DFT results

crystal	case	theory	remark	result
amorphous phase of SrTiO$_{3}$	reaction Ti-O + NH3 → Ti-NH2 + H-O of one molecule with one Ti-O bond, at one 1.98 Å bond picked for a low transition state and for a low product, with the attacked Ti bonded to 5 O, and the leaving O to 3 Ti and 1 Sr at angles of 96°, 107° and 156° to the bond, with the molecule beside it, before it reacts	r²SCAN+rVV10	a learned potential made the glass; other bonds change too	atoms-in-molecules (AIM) charge on the Ti undergoing attack 2.20 e; AIM charge on the departing oxygen atom -1.35 e; net atomic charge of the molecule's N from Bader analysis -1.43 e; atoms-in-molecules (AIM) net charge of the transferred hydrogen 0.48 e
amorphous phase of TiO$_{2}$	reaction Ti-O + HBr → Ti-Br + H-O of one molecule with one Ti-O bond, at one 2.08 Å bond picked for a low transition state and for a low product, with the attacked Ti bonded to 5 O, and the leaving O to 2 Ti at an angle of 143° to the bond, in the product	r²SCAN+rVV10	a learned potential made the glass; other bonds change too; the molecule falls apart with no barrier; the attacked bond doesn't fully break	atoms-in-molecules (AIM) charge on the Ti undergoing attack 2.29 e; AIM charge on the departing oxygen atom -1.25 e; net atomic charge of the molecule's Br from Bader analysis -0.59 e; atoms-in-molecules (AIM) net charge of the transferred hydrogen 0.66 e